{"compound": "cubic ScAu", "space_group": "#221", "system": "(211) face", "method": "r²SCAN", "surface energy per unit area [J/m²]": 1.3}
{"compound": "rhombohedral Ba2AgO2Cl", "space_group": "#166", "system": "(10-11) face", "method": "r²SCAN+rVV10", "surface energy per unit area [J/m²]": 0.7}
{"compound": "cubic ScAu2In", "space_group": "#225", "system": "(211) face", "method": "r²SCAN", "surface energy per unit area [J/m²]": 1.1}
{"compound": "tetragonal Sc2Au2Sn", "space_group": "#127", "system": "(310) face", "method": "r²SCAN", "surface energy per unit area [J/m²]": 1.2}
{"compound": "orthorhombic LaRhSn2", "space_group": "#63", "system": "(131) face", "method": "r²SCAN+rVV10", "surface energy per unit area [J/m²]": 1.1}